Calculated properties

formula & symmetry & case & method & remark & result & expt. \\
\hline
rhombohedral cobalt trifluoride & R$\bar{3}$c & (10$\bar{1}$0) facet, 7.4-Å-thick slab & PBE+U & not the ground state & largest spin moment on one atom 3.226 μB & - \\
MgHg3ZnTe5 & Imm2 & (100) surface, 4.5 Å film & optB88-vdW & - & calculated band gap 1.83 eV & - \\
SiSn & P3m1 & Sb substituting for Sn (next to 3 Si and 1 Sn), 1 in 12 & MACE-MPA-0 (machine-learned potential) & - & substitution energy 0.18 eV & - \\
Li3PS2Se2 & P-421m & - & HSE06@PBE & - & calculated smallest direct gap 3.150 eV & - \\
Bi2TeSe & P3m1 & - & PBE+D3(BJ) & - & lattice constant a 4.319 Å; lattice constant c 23.05 Å & - \\
orthorhombic Sn$_{2}$SiGe$_{3}$ & Imm2 & (1 0 0) facet, d$_{slab}$ = 8.3 Å, hydrogen termination & PBE & - & electron affinity 3.93 eV & - \\
tetragonal In$_{3}$P$_{2}$As & I$\bar{4}$m2 & (1 0 0) facet, 8.5-Å-thick slab & PBE & - & surface energy 0.53 J/m2 & - \\
fcc ruthenium & - & (0 0 1) facet, 16.9-Å-thick slab & r2SCAN & - & work function 4.88 eV & Ru (P63/mmc): work function = 5.52 eV ((001) face, macroscopic work function) \\
ruthenium aluminide & - & (110) thin film, ca. 11 Å thick, outermost aluminum exchanged for titanium & PBEsol & - & work function 4.81 eV & - \\
Bi2Te3 & - & sheet & SCAN & - & electron affinity 4.45 eV & - \\
SnGe2Si9 & Cm & - & PBEsol & - & mean electron mass 0.26 m_e & - \\
cubic Cd$_{3}$PbSe$_{4}$ & Pm$\bar{3}$m & - & SCAN & - & density of states within about 0.4 eV of the Fermi level 0.131 states/eV per atom & - \\